Simulation summary

InGaZnO4 in the amorphous state, reaction Ga-O + HBr → Ga-Br + H-O of one molecule with one Ga-O bond, at one 1.91 Å bond picked for a low product, with the attacked Ga bonded to 5 O, and the leaving O to 3 Ga at angles of 125° and 131° to the bond by PBE0-D3(BJ) on r2SCAN+rVV10 geometries (remark: a learned potential made the glass; the molecule falls apart with no barrier) → calculated Γ–Γ gap of the periodic cell in the product configuration 3.25 eV
GeS2 in the amorphous state, reaction Ge-S + H2 → Ge-H + H-S of one molecule with one Ge-S bond, at one 2.22 Å bond picked as typical, with the attacked Ge bonded to 4 S, and the leaving S to 2 Ge at an angle of 106° to the bond by PBE0-D3(BJ) on r2SCAN+rVV10 geometries (remark: a learned potential made the glass) → calculated band gap at Γ of the host cell before the molecule is added 3.00 eV, calculated Eg(Γ) of the cell in the reactant complex 3.01 eV, calculated HOMO–LUMO gap of the transition-state cell at Γ 3.05 eV, calculated Γ–Γ gap of the periodic cell in the product configuration 3.06 eV
a-SiO_x with x = 1.75 (simulation cell: Si40O70), reaction Si-Si + H2 → Si-H + H-Si of one molecule with one Si-Si bond, at one 2.37 Å bond picked for a low transition state and for a low product, with the attacked Si bonded to 3 O and 1 Si, and the leaving Si to 3 O and 1 Si at angles of 107°, 110° and 112° to the bond by PBE0-D3(BJ) on r2SCAN+rVV10 geometries (remark: the glass is a bond-switching model) → calculated band gap at Γ of the host cell before the molecule is added 6.54 eV, calculated Eg(Γ) of the cell in the reactant complex 6.55 eV, calculated HOMO–LUMO gap of the transition-state cell at Γ 5.89 eV, calculated Γ–Γ gap of the periodic cell in the product configuration 6.61 eV
Nb2O5 in the amorphous state, reaction Nb-O + HCl → Nb-Cl + H-O of one molecule with one Nb-O bond, at one 1.94 Å bond picked as typical, with the attacked Nb bonded to 7 O, and the leaving O to 2 Nb at an angle of 166° to the bond by r2SCAN+rVV10 (remark: a learned potential made the glass) → calculated band gap at Γ of the host cell before the molecule is added 3.07 eV